Simulation summary

With r²SCAN, we obtain for AgCu<sub>2</sub>S<sub>4</sub>Si in I-42m a free-carrier plasma energy without interband screening of 1.95 eV, a minimum unscreened plasma energy over polarizations of 1.77 eV, a first (lowest) plasmon energy of 17.99 eV, a solar absorptance α<sub>s</sub> (opaque) of 75 %, a luminous transmittance of a 10 nm thick film of 92 % and a width of the hyperbolic region of 0.00 eV. With r²SCAN, we obtain for B<sub>3</sub>PdW<sub>3</sub> in Cmcm a free-carrier plasma energy without interband screening of 4.19 eV, a minimum unscreened plasma energy over polarizations of 4.12 eV, a solar absorptance α<sub>s</sub> (opaque) of 42 %, a luminous transmittance of a 10 nm thick film of 17 %, a width of the hyperbolic region of 0.00 eV and an average imaginary part of the interband relative permittivity (800–2500 nm) of 41. With r²SCAN, we obtain for Sc2MnCuC in P4/mmm a free-carrier plasma energy without interband screening of 2.83 eV, a first (lowest) plasmon energy of 14.26 eV, a solar absorptance α<sub>s</sub> (opaque) of 51 %, a luminous transmittance of a 10 nm thick film of 36 %, a width of the hyperbolic region of 0.00 eV and an average imaginary part of the interband relative permittivity (800–2500 nm) of 24. Calculations on AgPd<sub>2</sub>Y in P4/mmm with r²SCAN yield a free-carrier plasma energy without interband screening of 2.89 eV, a minimum unscreened plasma energy over polarizations of 2.53 eV, a first (lowest) plasmon energy of 8.83 eV, a solar absorptance α<sub>s</sub> (opaque) of 44 %, a luminous transmittance of a 10 nm thick film of 23 % and a width of the hyperbolic region of 0.00 eV.